{"compound": "beta′-RuTa", "system": "biaxially strained by +1% in the (100) plane, cell otherwise fixed", "method": "GGA-PBEsol", "density of states within about 0.2 eV of the Fermi energy [states/eV per atom]": 1.016, "mean magnitude of the group velocity on the Fermi surface [10⁵ m/s]": 4.833, "ΔE vs. the undeformed cell [meV atom⁻¹]": 5.185, "average in-plane stress (σ_xx + σ_yy)/2 (tensile > 0) [GPa]": 5.769}
{"compound": "Ir4V2Ti2ScY", "space_group": "C222, no. 21", "system": "(001)-plane biaxial strain: -4.5%", "method": "HSE", "density of states within about 0.2 eV of the Fermi energy [states/eV per atom]": 0.404, "ΔE vs. the undeformed cell [meV atom⁻¹]": 62.85, "average in-plane stress (σ_xx + σ_yy)/2 (tensile > 0) [GPa]": -12.65}
{"compound": "V3Te2Se4", "space_group": "Cm, no. 8", "system": "under uniaxial strain of -2% in the [010] direction", "method": "TASK", "density of states within about 0.2 eV of the Fermi energy [states/eV per atom]": 0.466}
{"compound": "MgNbPt2", "space_group": "P4/mmm", "method": "TPSS", "density of states within about 0.2 eV of the Fermi energy [states/eV per atom]": 0.388}
{"compound": "Al4V5", "space_group": "I4/mmm, no. 139", "system": "(110)-plane biaxial strain: +1%", "method": "MVS", "density of states within about 0.2 eV of the Fermi energy [states/eV per atom]": 0.544}
{"compound": "NiCo7", "space_group": "I4/mmm, no. 139", "system": "lattice fixed to that of Co7Ir", "method": "r²SCAN", "density of states within about 0.2 eV of the Fermi energy [states/eV per atom]": 0.923, "degree of spin polarisation around E_F [%]": -69.78, "largest atomic spin magnetic moment [μ_B]": 2.045}
{"compound": "ScYSe", "space_group": "P4/nmm, no. 129", "system": "(001)-plane biaxial strain: +1.6%", "method": "GGA-PBEsol", "density of states within about 0.2 eV of the Fermi energy [states/eV per atom]": 0.828, "ΔE vs. the undeformed cell [meV atom⁻¹]": 5.246, "average in-plane stress (σ_xx + σ_yy)/2 (tensile > 0) [GPa]": 2.529}
{"compound": "MnFe2Si", "space_group": "Fm-3m", "method": "GGA-PBEsol", "density of states within about 0.2 eV of the Fermi energy [states/eV per atom]": 1.002, "mean magnitude of the group velocity on the Fermi surface [10⁵ m/s]": 1.343, "degree of spin polarisation around E_F [%]": 98.08, "largest atomic spin magnetic moment [μ_B]": 2.429, "magnetocrystalline anisotropy K per atom (K > 0 for an easy axis) [meV atom⁻¹]": 0.000, "volumetric magnetocrystalline anisotropy K_mc (positive for easy axis, negative for easy plane) [MJ/m³]": 0.000}